formula; symmetry; case; theory; result
Pt2Ni2CuRu3; Fmmm; -; DFT (PBEsol); volume 12.9 Å3/atom
tetragonal YCdCu intermetallic; I4mm; -; HSE06 hybrid DFT; Debye temperature (elastic) 253.9 K
tetragonal ordered GeAs0.5P0.5; I4_1md; -; HSE06 hybrid DFT; enthalpy of formation 0.10 eV per atom
tetragonal tin cadmium selenide SnCd4Se5; I-4; +3% biaxial strain in the (001) plane; r2SCAN meta-GGA; "a-axis lattice constant 10.16 angstrom; lattice constant c 5.979 angstrom; crystallographic density D_x 5.186 g/cm^3; average nearest-neighbor distance 2.694 angstrom; minimum distance from Se to its nearest neighbors 2.669 angstrom; maximum distance from Se to its first-shell neighbors 2.904 angstrom"